ordered K₀.₅Li₀.₅AlS₂ (I-4) | r2SCAN | reflectivity at 58.4 nm (TDDFT): 5.0 % | reflectivity at 30.4 nm (TDDFT): 0.28 % | inverse absorption coefficient α⁻¹ at 58.4 nm from time-dependent density functional theory: 19.9 nm | inverse absorption coefficient α⁻¹ at 30.4 nm from time-dependent density functional theory: 149.2 nm | optical penetration depth at 30.4 nm divided by that at 58.4 nm: 7.5
Ru2Os4B7H (P63/mmc) | r2SCAN | reflectivity at 58.4 nm (TDDFT): 40.8 % | reflectivity at 30.4 nm (TDDFT): 1.73 % | inverse absorption coefficient α⁻¹ at 58.4 nm from time-dependent density functional theory: 4.7 nm | inverse absorption coefficient α⁻¹ at 30.4 nm from time-dependent density functional theory: 20.3 nm
LiAc3AlS7 (P63) | r2SCAN | reflectivity at 58.4 nm (TDDFT): 8.3 % | reflectivity at 30.4 nm (TDDFT): 0.39 % | inverse absorption coefficient α⁻¹ at 58.4 nm from time-dependent density functional theory: 10.3 nm | inverse absorption coefficient α⁻¹ at 30.4 nm from time-dependent density functional theory: 134.9 nm | optical penetration depth at 30.4 nm divided by that at 58.4 nm: 13.1
Li₂MgSiS₄ (Pnma) | r2SCAN | reflectivity at 58.4 nm (TDDFT): 6.7 % | reflectivity at 30.4 nm (TDDFT): 0.14 % | inverse absorption coefficient α⁻¹ at 58.4 nm from time-dependent density functional theory: 25.5 nm | inverse absorption coefficient α⁻¹ at 30.4 nm from time-dependent density functional theory: 484.4 nm | optical penetration depth at 30.4 nm divided by that at 58.4 nm: 19.0
lithium aluminum sulfide LiAlS₂ (Pmc2₁) | r2SCAN | reflectivity at 58.4 nm (TDDFT): 6.5 % | reflectivity at 30.4 nm (TDDFT): 0.16 % | inverse absorption coefficient α⁻¹ at 58.4 nm from time-dependent density functional theory: 26.9 nm | inverse absorption coefficient α⁻¹ at 30.4 nm from time-dependent density functional theory: 477.3 nm | optical penetration depth at 30.4 nm divided by that at 58.4 nm: 17.8
γ-GeSi₂N₄ | LDA | reflectivity at 58.4 nm (TDDFT): 42.1 % | reflectivity at 30.4 nm (TDDFT): 1.44 % | inverse absorption coefficient α⁻¹ at 58.4 nm from time-dependent density functional theory: 5.6 nm | inverse absorption coefficient α⁻¹ at 30.4 nm from time-dependent density functional theory: 25.2 nm
Si₅N₇ (P-1) | r2SCAN | reflectivity at 58.4 nm (TDDFT): 30.9 % | reflectivity at 30.4 nm (TDDFT): 0.98 % | inverse absorption coefficient α⁻¹ at 58.4 nm from time-dependent density functional theory: 6.2 nm | inverse absorption coefficient α⁻¹ at 30.4 nm from time-dependent density functional theory: 28.4 nm
intermetallic ReOs (Pnma) | r2SCAN | reflectivity at 58.4 nm (TDDFT): 45.6 % | reflectivity at 30.4 nm (TDDFT): 0.82 % | inverse absorption coefficient α⁻¹ at 58.4 nm from time-dependent density functional theory: 3.7 nm | inverse absorption coefficient α⁻¹ at 30.4 nm from time-dependent density functional theory: 27.3 nm
TcRhSi2 (P21) | LDA | reflectivity at 58.4 nm (TDDFT): 27.6 % | reflectivity at 30.4 nm (TDDFT): 0.78 % | inverse absorption coefficient α⁻¹ at 58.4 nm from time-dependent density functional theory: 8.9 nm | inverse absorption coefficient α⁻¹ at 30.4 nm from time-dependent density functional theory: 17.1 nm
lithium aluminum boride LiAl₄B₃ (P-3m1) | r2SCAN | reflectivity at 58.4 nm (TDDFT): 7.2 % | reflectivity at 30.4 nm (TDDFT): 0.25 % | inverse absorption coefficient α⁻¹ at 58.4 nm from time-dependent density functional theory: 47.8 nm | inverse absorption coefficient α⁻¹ at 30.4 nm from time-dependent density functional theory: 175.7 nm
RaHCl (P4/nmm) | LDA | reflectivity at 58.4 nm (TDDFT): 18.2 % | reflectivity at 30.4 nm (TDDFT): 0.35 % | inverse absorption coefficient α⁻¹ at 58.4 nm from time-dependent density functional theory: 7.5 nm | inverse absorption coefficient α⁻¹ at 30.4 nm from time-dependent density functional theory: 144.0 nm | optical penetration depth at 30.4 nm divided by that at 58.4 nm: 19.2
technetium platinum hydride Tc₄Pt₂H (Cm) | r2SCAN | reflectivity at 58.4 nm (TDDFT): 30.7 % | reflectivity at 30.4 nm (TDDFT): 0.80 % | inverse absorption coefficient α⁻¹ at 58.4 nm from time-dependent density functional theory: 4.1 nm | inverse absorption coefficient α⁻¹ at 30.4 nm from time-dependent density functional theory: 13.7 nm
intermetallic Re₃Tc (Pm-3m) | LDA | reflectivity at 58.4 nm (TDDFT): 51.4 % | reflectivity at 30.4 nm (TDDFT): 0.22 % | inverse absorption coefficient α⁻¹ at 58.4 nm from time-dependent density functional theory: 3.8 nm | inverse absorption coefficient α⁻¹ at 30.4 nm from time-dependent density functional theory: 26.0 nm
lithium chloride Li₄Cl (I4₁/amd) | LDA | reflectivity at 58.4 nm (TDDFT): 1.0 % | reflectivity at 30.4 nm (TDDFT): 0.03 % | inverse absorption coefficient α⁻¹ at 58.4 nm from time-dependent density functional theory: 34.1 nm | inverse absorption coefficient α⁻¹ at 30.4 nm from time-dependent density functional theory: 946.3 nm | optical penetration depth at 30.4 nm divided by that at 58.4 nm: 27.8
LiICl₆ (R-3) | LDA | reflectivity at 58.4 nm (TDDFT): 8.4 % | reflectivity at 30.4 nm (TDDFT): 0.27 % | inverse absorption coefficient α⁻¹ at 58.4 nm from time-dependent density functional theory: 11.9 nm | inverse absorption coefficient α⁻¹ at 30.4 nm from time-dependent density functional theory: 296.5 nm | optical penetration depth at 30.4 nm divided by that at 58.4 nm: 24.9
Ru2BH (P63/mmc) | r2SCAN | reflectivity at 58.4 nm (TDDFT): 36.7 % | reflectivity at 30.4 nm (TDDFT): 1.42 % | inverse absorption coefficient α⁻¹ at 58.4 nm from time-dependent density functional theory: 4.4 nm | inverse absorption coefficient α⁻¹ at 30.4 nm from time-dependent density functional theory: 18.3 nm